{"compound": "β-Si3N4(0001) carrying 6.0 F nm⁻² and 6.0 NH nm⁻²", "system": "Al atom (bonded to 3 C, and to F of the surface) of intact adsorbed AlEt3, 0.67 nm⁻² coverage", "method": "r2SCAN on r2SCAN+rVV10 geometries", "remark": "at best metastable, as a reacted form is lower", "ground-state QTAIM charge of Al [e]": 2.28, "QTAIM charge of Al in the presence of the core hole, including the hole's charge [e]": 2.32, "increase in the adsorbate's Bader electron population with the core hole (an overestimate of the charge transfer)": 0.09}
{"compound": "gas-phase dissociative ionization e⁻ + MoOCl(NMe2) → MoOCl + NMe2⁺ (rearranged) + 2 e⁻", "method": "CCSD(T)//ωB97X-D3(BJ)", "remark": "not checked against measurements; some of this molecule's thresholds have a large triples correction; a ground state's spin is unsure", "thermochemical threshold Eth(0 K) [eV]": 9.13}